Simulation summary

PBEsol on HSE06 geometries predicts that Ta substituting for Al in α-Al$_2$O$_3$ in R$\bar{3}$c, rhombohedral (charge +1, spin 1/2, about C1 symmetry, nucleus: Al with 6 O at 1.84 to 1.98 Å, 3.29 Å from the atom with the most spin) has a quadrupole coupling eQVzz/h of ²⁷Al of 2.29 MHz and a net spin on the atom (in its Voronoi cell) of 0.006 electrons.